Calculated properties

Compound & Space group & Case & Functional & Remark & Result & experiment \\
\hline
cubic Sc$_{3}$In & - & zinc incorporated on the indium sublattice (Zn$_{\mathrm{In}}$), 1-in-8 replacement & PBEsol & - & substitution energy E$_{sub}$ 0.82 eV & - \\
Ga$_{7}$AlP$_{3}$As$_{5}$ & Cm, monoclinic & nitrogen incorporated on the phosphorus sublattice (N$_{\mathrm{P}}$) (site 3 of 3), 1-in-6 replacement & r2SCAN+SOC & doubtful: it includes the strain energy of another functional's geometry & substitution energy E$_{sub}$ 0.95 eV & - \\
SrYCuS3 & P21/m & (010) surface, 3.9 Å film & HSE06 & - & valence band maximum below the vacuum level 5.66 eV & - \\
Be$_{17}$Hf$_{2}$ & R-3m, rhombohedral & neutral beryllium vacancy (V$_{\mathrm{Be}}$) (12-fold site), simulation box of 38 atoms & EV93 & - & D(E) averaged from about 0.4 eV below to about 0.4 eV above E$_{F}$ 0.186 states/eV per atom & - \\
SrCrO$_{4}$ & Imma, orthorhombic & - & HSE06 & - & computed band-gap energy 4.21 eV & SrCrO4 (P21/c): band gap 2.44 eV \\
ZnIn$_{2}$Se$_{4}$ & P-42m, tetragonal & tellurium incorporated on the selenium sublattice (Te$_{\mathrm{Se}}$), 1-in-16 replacement & r2SCAN & - & lattice parameter a 5.829 Å; c-axis length 5.736 Å; ⟨d$_{NN}$⟩ (dopant site, 3-fold coordination) 2.731 Å; relative change in volume per atom 1.554 % & - \\
Sr$_{6}$Y$_{3}$CdAg$_{5}$ & Cmmm, orthorhombic & dopants close together & HSE06 & doubtful: it includes the strain energy of another functional's geometry & pair interaction energy (negative = attractive) -0.021 eV & - \\
In$_{9}$GaSnPb & Pmm2, orthorhombic & - & r2SCAN & doubtful: it includes the strain energy of another functional's geometry & ΔH$_{mix}$ relative to In$_{9}$GaSn$_{2}$ (Pmmm) and In$_{9}$GaPb$_{2}$ (Pmmm) 2.088 meV atom⁻¹ & - \\
Pd2Ag5 & C2/c & - & EAM (force field) & without LO-TO splitting & highest-frequency Γ mode without LO–TO splitting 182 cm^-1 & - \\
SrGaBi & Pnma, orthorhombic & (010)-oriented surface, 9.7 Å thick film & vdW-DF3-opt1 & - & E$_{vac}$ − E$_{CBM}$ 3.73 eV & - \\
LaAgZn$_{2}$ & Pnma, orthorhombic & (001)-oriented surface, 5.1 Å thick film & r2SCAN & - & WF 2.84 eV & - \\
AgSnAsTe$_{3}$ & P2$_{1}$/m, monoclinic & aluminum incorporated on the tin sublattice (Al$_{\mathrm{Sn}}$), 1-in-4 replacement & HSE06 & - & computed largest energy gap near the Fermi level 0.674 eV; computed energy gap between occupied and unoccupied states 0.000 eV & - \\
Mg$_{4}$Pd$_{5}$Au$_{4}$ & P-1, triclinic & indium incorporated on the palladium sublattice (In$_{\mathrm{Pd}}$) (next to 3 Au, 5 Mg and 4 Pd), 1-in-10 replacement & r2SCAN & - & D(E) averaged from about 0.4 eV below to about 0.4 eV above E$_{F}$ 0.305 states/eV per atom & - \\
CoCu$_{3}$Al$_{5}$ & I-4m2, tetragonal & (100)-oriented surface, 6.0 Å thick film & EAM (force field) & - & E$_{surf}$ 0.74 J/m^2 & - \\
CdCl$_{2}$ & R-3m, rhombohedral & - & r2SCAN+D3(BJ) & - & electron band mass 0.38 m_0 & - \\
Co$_{5}$RuNi$_{6}$Cu$_{3}$ & P31m, trigonal & - & PET-OMat-S (machine-learned potential) & - & Hill-averaged shear modulus G$_{H}$ 84.84 GPa; E$_{Hill}$ 218.6 GPa; ω$_{max}$(Γ) of the simulation cell 281.5 cm^-1; ΔH$_{mix}$ relative to Co$_{2}$Ni$_{2}$Cu (P-3m1) and Ru$_{2}$Ni$_{2}$Cu (P-3m1) 23.82 meV atom⁻¹; Poisson's ratio (Hill) 0.288; speed of sound (longitudinal, polycrystalline) 5.537 km s⁻¹ & - \\